Simulation summary

Au3PS4 [Pmn21] by PBEsol (remark: doubtful: it relaxed to a cell whose proportions differ from the given one's by over 8%; without LO-TO splitting) => top optical phonon 534 cm⁻¹
Bi2Ti4O11 [C2/m], -1% biaxial strain in the (001) plane by PBEsol (remark: without LO-TO splitting) => top optical phonon 886 cm⁻¹
In2Se2BrI [Cm] by PET-OMat-S+D3(BJ) (machine-learned potential) (remark: without LO-TO splitting) => top optical phonon 232 cm⁻¹
TiMg₆O₈ [Fm-3m, No. 225], +1.5% uniaxial strain along [001] by LDA (remark: without LO-TO splitting) => top optical phonon 666 cm⁻¹